Simulation summary

| Compound | System | Method | Remark | Y 3d5/2 XPS peak position on a binding-energy scale zeroed at the adsorbate-free surface's vacuum level and calibrated with one measured line [eV] |
|---|---|---|---|---|
| surface-hydroxylated bixbyite-structured Y2O3(111) bearing 3.1 bridge-bonded OH per nm² | surface Y atom (bonded to 5 O, and to S of the adsorbate; 1.5 Å below the adsorbate-free surface's top heavy atom; one of 3 alike) beside the adsorbed product of the step OH* + EtSH → SEt* + H2O, surface concentration Γ = 0.52 nm⁻² | HSE06 ΔSCF on r²SCAN+rVV10 geometries | its lab check passed, but had no case like this; its calibration, in a metal, may not carry over; the product may have lower forms; less sure for a transition metal in a compound | 160.26 |